DFT results

Q: What does r²SCAN+rVV10 give for the reaction Al-N + NH3 → Al-NH2 + H-N of one molecule with one Al-N bond in AlN in the amorphous state (at one 1.84 Å bond picked as typical, with the attacked Al bonded to 4 N, and the leaving N to 4 Al at angles of 85°, 126° and 129° to the bond, before the molecule comes) (remark: a learned potential made the glass)?
A: The Bader charge of the attacked Al is 2.41 e and the Bader charge of the leaving N is -2.40 e.

Q: What does LAK with a full core hole on r²SCAN geometries give for an O atom (of a hydroxyl; neighbours Ga at 2.01 Å (which has 5 O), Ga at 2.07 Å (5 O); H at 0.974 Å; 0.97 Å from the defect) at interstitial H (charge +1; as a hydroxyl; nearest metals Ga at 2.5 Å, Ga at 2.6 Å, Ga at 2.6 Å, Ga at 3.2 Å and Ga at 3.3 Å) in Ga2O3 in the amorphous state (smeared by 1 eV, energy axis anchored to the peak position measured for ZnO) (remark: not checked against measurements; a learned potential made the glass)?
A: The peak cross-section of the O K-edge absorption (1st of 3 peaks) is 1.90 Mb, the peak cross-section of the O K-edge absorption (2nd of 3 peaks) is 0.61 Mb and the peak cross-section of the O K-edge absorption (3rd of 3 peaks) is 0.51 Mb.

Q: What does scalar-relativistic r²SCAN give for an isolated system of one neutral zinc atom and one neutral tantalum atom (lowest electronic state located, positive if the negative end points away from Ta)?
A: The dipole moment (1.4 Å apart) is 2.32 D, the dipole moment (1.5 Å apart) is 2.14 D, the dipole moment (1.6 Å apart) is 1.88 D, the dipole moment (1.8 Å apart) is 1.26 D, the dipole moment (2 Å apart) is 0.73 D and the dipole moment (2.2 Å apart) is 1.34 D.

Q: What does rev-vdW-DF2 give for Br_Si in TiSi2(111) (C54 phase, Si termination, depth 3.1 Å) (crystal axes a, b, c in order of increasing length) (remark: this method missed its lab check on pure metals; the clean surface is partly reconstructed)?
A: The substitution energy (Br taken from gaseous HBr minus ½ H2, Si returned to solid Si) is 1.99 eV and the segregation energy (from the like site 4.4 Å deep, negative if this site is favored) is -0.04 eV.

Task: estimate the rev-vdW-DF2 result for the elementary step N2* → 2N* on Ru(0001) in the presence of 9.8 NH* per nm² (A = 1.02 nm²) (remark: the barrier may be too high, as the path starts above the reactants' lowest state; the layer rearranges into a higher form than its reference, and a lower one may exist).
Answer: N-N distance in the transition state (breaking bond) 1.79 Å, magnitude of the transition state's imaginary frequency (rigid slab) 574 cm-1, net Bader charge on the adsorbate in the transition state -1.26 e and zero-point correction to the forward barrier -0.06 eV

Task: estimate the r2SCAN result for interstitial O at the Σ11 (113)[1-10] STGB in CaF2-type NiSi2 (solute concentration at the boundary of 1 atom/0.72 nm²) (remark: not checked against measurements).
Answer: Rice-Wang change in the work of separation per solute atom (negative if embrittling) (solute left where the cleavage finds it) -0.47 eV, change in the work of separation per area (solute left where the cleavage finds it) -0.10 J/m² and free-surface segregation energy from an interstitial site in bulk NiSi2 (negative if bound) (solute left where the cleavage finds it) -2.23 eV

Task: estimate the RPBE//rev-vdW-DF2 result for the reaction W((CH3)3CN)(N(CH3)2)2* → W(N(CH3)2)2* + (CH3)3CN* on W(110).
Answer: activation barrier from the adsorbed reactant 1.37 eV

Task: estimate the one-shot HSE06 on r²SCAN+rVV10 orbitals and geometries result for a free-standing (101) slab of tetragonal (P42/nmc) HfO2 with 3 cation layers (orientation given for a 3.6 × 3.6 × 5.2 Å bulk cell, top and bottom each with 4 × (O exchanged for 2 F) per 45 Å²) (remark: not checked against measurements; it may have no barrier to the lower form; only metastable).
Answer: surface energy (mean of both faces, relative to the crystal and free HF and H2O at 0 K) -0.55 J/m2, energy relative to the bulk monoclinic (P21/c) phase and free HF and H2O at 0 K -101.3 meV per cation, energy change from the bare film (per O replaced by 2 F, taking up HF and giving off H2O, negative if favorable) -1.217 eV and change in ionisation energy from the bare film (from the bulk band edge, mean of both faces) 2.86 eV

Task: estimate the r²SCAN+rVV10 result for the reaction Mo(CO)6 → Mo(CO)5* + CO at a full inhibitor layer of HCOOH (bound by HCOOH + OH* → CHO2* + H2O; 4.1 per nm²) on OH-terminated amorphous SiO2 (4.1 OH nm⁻²) (supercell area of 1.45 nm²) (remark: an unconfirmed saddle; one patch of a glass that a learned potential made; the slab has a lower form).
Answer: Bader charge of the reacting O atom at the transition state -1.68 e, Bader charge of the reacting Mo atom at the transition state 1.41 e and Bader charge of the reacting C atom at the transition state 1.17 e

Q: What does PBEsol ΔSCF on r²SCAN+rVV10 geometries give for a Cl atom (bonded to Ta, and to Zn of the surface) of intact adsorbed TaCl5 on amorphous InGaZnO4 with 6.9 OH per nm² (coverage 0.86 per nm²) (remark: its lab check passed, but had no case like this; one small patch, and a learned potential made the glass; the surface is metastable, as it has a lower form; at best metastable, as a reacted form is lower; a bond of the surface opens)?
A: The core-level Cl 2p3/2 binding energy (from the vacuum level of the adsorbate-free surface, calibrated to one measured line) is 203.68 eV.

Q: What does r²SCAN-D4/SMD//B3LYP-D4 with 12 explicit outer waters give for the aqueous ligand exchange [Al(H2O)6]³⁺ + C4H5NO4²⁻ → [Al(C4H5NO4)(H2O)3]⁺ + 3 H2O (ligand, in any protonation state: L-aspartate) (remark: the same calculation in ωB97M-V/SMD missed its lab check; the method's mean absolute error on like measurements is 1.9 log units)?
A: The log10 of the binding constant at 25 °C is 12.4.

Task: estimate the r2SCAN result for H at the Σ13 (431)[-111] symmetric tilt grain boundary in bcc Mo (solute concentration at the boundary of 1 atom/1.01 nm²) (remark: only its sign was checked against measurements).
Answer: Rice-Wang change in the work of separation per solute atom (negative if embrittling) (solute at its most stable site on either fracture surface) -0.72 eV and change in the work of separation per area (solute at its most stable site on either fracture surface) -0.11 J/m²

Task: estimate the LAK on r²SCAN geometries result for an In atom (bonded to 5 O; 3.58 Å from the defect) at an O vacancy holding two H (charge 0; as two H on metals; the missing O was bonded to 1 Ga and 2 Zn; nearest metals Zn at 1.8 Å, Zn at 1.9 Å, Ga at 2.4 Å, Zn at 3.3 Å and Ga at 3.3 Å) in a-In–Ga–Zn–O with cation ratio In:Ga:Zn = 1:1:4 (remark: such values missed their lab check, which had only other elements; a learned potential made the glass).
Answer: quadrupole coupling C_Q of ¹¹⁵In -231 MHz

Q: What does LAK ΔSCF on r²SCAN geometries give for the nearest metal to an H on metal at an O vacancy holding one H (charge +1) in In-Ga-O in the amorphous phase (In:Ga at. ratio 2:1) (remark: not checked against measurements; a learned potential made the glass; without the cell's charged background, about 0.2 eV higher per unit of positive charge; some sites include a lasting rearrangement of the glass)?
A: The core-level In 3d binding-energy shift (relative to its element's mean in the defect-free film, mean over 4 sites where that is In) is 0.07 eV, the core-level In 3d binding-energy shift (relative to its element's mean in the defect-free film, lowest of 4 sites where that is In) is -0.29 eV and the core-level In 3d binding-energy shift (relative to its element's mean in the defect-free film, highest of 4 sites where that is In) is 0.46 eV.

Q: What does ωB97M-V//r²SCAN+rVV10 give for the reaction O-H* + Hf(NMe2)4 → O-Hf(NMe2)3* + HNMe2 (Hf(NMe2)4 = tetrakis(dimethylamido)hafnium) at a full inhibitor layer of butanal (bound by butanal + H* → C4H9O*; 3.0 per nm²) on hydroxylated ZrO2(-111) in the monoclinic phase, with 4.5 bridging OH/nm² (supercell area of 1.33 nm²) (remark: not checked against measurements)?
A: The reaction energy (from the separated reactants to the adsorbed products) is -1.39 eV.

Task: estimate the PBEsol result for H at the coincidence-site interface joining Rh(111) to TiN(001) (1 solute per 1.00 nm², 16:11 surface unit cell match, twist angle 4.3°, TiN strain 2.4% and -0.8%) (remark: the same calculation in r2SCAN missed its lab check; an idealized interface, with no sites tried inside the TiN).
Answer: Rice-Wang change in the work of separation per solute atom (negative if embrittling) (solute on the TiN fracture surface) 0.58 eV